Simulation summary

1. tetragonal InPt6Sb (No. 123), neutral In monovacancy, calculated in a cell of 32 atoms: PBE density of states within about 0.4 eV of the Fermi level 0.529 states/eV per atom
2. CdSnSb2 (R3m), Al substituting for Sn, 1 in 7: r2SCAN density of states within about 0.4 eV of the Fermi level 0.195 states/eV per atom
3. Zr3C2 (R3m), Si substituting for C (site 1 of 2), 25% Si: PBEsol (remark: doubtful: the average over energy may be far from the value at the Fermi level itself, and can even change the other way) density of states within about 0.4 eV of the Fermi level 0.586 states/eV per atom
4. Co (Fm-3m), Ir substituting for Co, 1 in 27: PBEsol density of states within about 0.4 eV of the Fermi level 1.193 states/eV per atom, spin polarisation near the Fermi level -54.42 %, net spin moment of the cell 42.82 μB, largest spin moment on one atom 1.678 μB
5. orthorhombic NiPtSi2 (No. 26): PBEsol density of states within about 0.4 eV of the Fermi level 0.293 states/eV per atom
6. PtSTe (P3m1), neutral Pt vacancy, 27-atom cell: optB88-vdW density of states within about 0.4 eV of the Fermi level 0.348 states/eV per atom
7. cubic Bi3Sr4 (No. 220), In dopant on a Bi site, 8.33% In doping: PBE (remark: doubtful: the cells may differ in a second way, such as a distortion that only some of them made, so their differences needn't come from the stated change) density of states within about 0.4 eV of the Fermi level 0.334 states/eV per atom
8. orthorhombic IrRu2WO8 (No. 65), neutral O monovacancy (next to 1 Ir and 2 Ru), calculated in a cell of 24 atoms: PBE density of states within about 0.4 eV of the Fermi level 0.552 states/eV per atom
9. tetragonal Bi2Fe2Rb (No. 139): PBEsol density of states within about 0.4 eV of the Fermi level 0.525 states/eV per atom, spin polarisation near the Fermi level 0.85 %, largest spin moment on one atom 2.252 μB
10. Zr6Co4GeSi5 (Cm), V substituting for Zr (site 5 of 6), 8.33% V: LDA density of states within about 0.4 eV of the Fermi level 0.749 states/eV per atom
11. orthorhombic Ta3Hf2C5 (No. 71), neutral Ta monovacancy (site 2 of 2), calculated in a cell of 30 atoms: r2SCAN+SOC density of states within about 0.4 eV of the Fermi level 0.195 states/eV per atom
12. tetragonal Nb3Sb (No. 131), -2.4% biaxial strain in the (001) plane: PBEsol density of states within about 0.4 eV of the Fermi level 0.537 states/eV per atom
13. trigonal Al2Ni (No. 164): WC density of states within about 0.4 eV of the Fermi level 0.436 states/eV per atom
14. trigonal MoTaS3Se (No. 156): PBE+D3(BJ) density of states within about 0.4 eV of the Fermi level 0.356 states/eV per atom
15. 6R-CaSi2, Ti dopant on a Ca site, 1 in every 8 substituted: PBEsol density of states within about 0.4 eV of the Fermi level 0.289 states/eV per atom, spin polarisation near the Fermi level 18.07 %, net spin moment of the cell 1.306 μB, largest spin moment on one atom 0.817 μB
16. hexagonal AgMo2KC2 (No. 187), neutral Mo monovacancy, calculated in a cell of 24 atoms: r2SCAN+rVV10 density of states within about 0.4 eV of the Fermi level 0.528 states/eV per atom